First-principles data

ωB97M-V//r2SCAN+rVV10 predicts that the etch step (*Si)2SiF2 + HF(g) + NH3(g) → (*Si)SiF3 + *SiH + NH3(g) (HF breaking the Si-Si back bond, with NH3 as the proton's relay; once the site has reacted with 1 HF) on Si(111) with every top Si atom bearing a single H (periodic surface cell, 1.15 nm² in area) (remark: not checked against measurements) has a co-adsorption energy of both molecules before reaction (negative if bound) of -0.88 eV, a reaction energy (from the separated reactants to the separated products) of -1.29 eV, a reaction energy (from the separated reactants to the adsorbed products, before desorption) of -1.55 eV and a desorption energy of the gaseous product of 0.25 eV.
r2SCAN+rVV10 predicts that the etch step (*O)3Si(OH) + HF(g) + H2O(g) → (*O)3SiF + H2O(g) + H2O(g) (HF replacing OH, with H2O as the proton's relay) on amorphous SiO2 with 1.4 free OH per nm² (at the Si that starts bonded to O at 1.62, O at 1.64, O at 1.64 and O at 1.66 Å, whose 1.62 Å bond breaks, 1.45 nm² cell) (remark: not checked against measurements; a lower adsorbed state, with the proton already passed, may exist; one patch of a glass that a learned potential made; one site of one small amorphous model; the surface is metastable, as it has a lower form) has a co-adsorption energy of both molecules before reaction (negative if bound) of -1.23 eV.